DFT results

Compound  Theory  Remark  D_0 [eV]
the gas-phase dissociation SnOBr2 → SnOBr + Br  PBE0-D3(BJ)//ωB97X-D3(BJ)  not checked against measurements  2.30
the gas-phase dissociation B(CH2tBu)Cl2 → BCl2 + CH2tBu  r²SCAN-D4//ωB97X-D3(BJ)  not checked against measurements  4.00
gas-phase dissociation SnMe3(vinyl) → SnMe2(vinyl) + CH3  ωB97M-V//ωB97X-D3(BJ)  not checked against measurements  2.97
gas-phase dissociation Ga(NHMe)3 → Ga(NHMe)2 + NHMe  PBE0-D3(BJ)//ωB97X-D3(BJ)  not checked against measurements  3.33
gas-phase RuI(CO)2 fragmentation yielding RuI(CO) and CO  r²SCAN-D4//ωB97X-D3(BJ)  not checked against measurements; a ground state's spin is unsure  2.54
gas-phase dissociation Ru(PMe3) → Ru + PMe3  PBE0-D3(BJ)//ωB97X-D3(BJ)  not checked against measurements; an atom's spin-orbit lowering may be too small  1.47
gas-phase InF(OH) fragmentation yielding InF and OH  B2GP-PLYP-D3(BJ)//ωB97X-D3(BJ)  not checked against measurements  1.43
gas-phase Zn(SiH3)2 fragmentation yielding Zn(SiH3) and SiH3  CCSD(T)//ωB97X-D3(BJ)  not checked against measurements  2.90
gas-phase dissociation GeH2(vinyl) → GeH(vinyl) + H  ωB97M-V//ωB97X-D3(BJ)  not checked against measurements  2.24
gas-phase SiF2(NH3) fragmentation yielding SiF2 and NH3  PBE0-D3(BJ)//ωB97X-D3(BJ)  not checked against measurements  0.73
gas-phase dissociation RhMe(CO) → Rh(CO) + CH3  ωB97M-V//ωB97X-D3(BJ)  not checked against measurements  2.12
gas-phase Ti(SH)4 fragmentation yielding Ti(SH)3 and SH  CCSD(T)//ωB97X-D3(BJ)  not checked against measurements; some of this molecule's thresholds have a large triples correction  3.24
gas-phase dissociation BMe → B + CH3  ωB97M-V//ωB97X-D3(BJ)  not checked against measurements  4.05
gas-phase bond fission of IrF3Cl yielding IrF2Cl + F  ωB97M-V//ωB97X-D3(BJ)  not checked against measurements  3.37
the gas-phase dissociation CoO(OH) → Co(OH) + O  B2GP-PLYP-D3(BJ)//ωB97X-D3(BJ)  not checked against measurements  4.78
gas-phase bond fission of AlOI yielding AlO + I  ωB97M-V//ωB97X-D3(BJ)  not checked against measurements  2.87